With r²SCAN, we obtain for the (11-20) surface of ThFe4Co (P-6m2) a specific surface energy of 1.95 J m-2.
With r²SCAN, we obtain for a (13-3)-oriented β-gallium sesquiselenide surface (Cc, no. 9) a specific surface energy of 0.46 J m-2.
Calculations on a (11-2)-oriented monoclinic Ga₃PdDy₂ surface (Cm, no. 8) with r²SCAN yield a specific surface energy of 1.19 J m-2.
Calculations on a (100)-oriented cubic MoCs₃F₆ surface (Fm-3m, no. 225) with r2SCAN+U (remark: perhaps lowered by a distortion) yield a specific surface energy of 0.29 J m-2.
With r2SCAN+rVV10, we obtain for a (103)-oriented tetragonal Co₄Ca₂Ge₃P surface (P4mm, no. 99) a specific surface energy of 1.40 J m-2.
Calculations on a (111)-oriented double perovskite NbScCa₂O₆ surface with r²SCAN yield a specific surface energy of 1.34 J m-2.
Calculations on a (11-22)-oriented hexagonal Hf₅Ge₃ surface (P6₃/mcm, no. 193) with r²SCAN yield a specific surface energy of 1.87 J m-2.
Calculations on a (10-12)-oriented hexagonal Ce₂SrN₃ surface (P6₃/mmc, no. 194) with r²SCAN yield a specific surface energy of 1.03 J m-2.
With r²SCAN, we obtain for the (001) surface of LaCo2Ge2 (I4/mmm) a specific surface energy of 1.26 J m-2.
With r²SCAN, we obtain for a (121)-oriented orthorhombic tungsten hemicarbide surface (Pbcn, no. 60) a specific surface energy of 2.87 J m-2.
Calculations on a (102)-oriented tetragonal Ga₇Cu₂Rh surface (P4/mnc, no. 128) with r²SCAN yield a specific surface energy of 0.92 J m-2.
With r²SCAN, we obtain for the (10-11) surface of Hf4GaC3 (P63/mmc) a specific surface energy of 2.34 J m-2.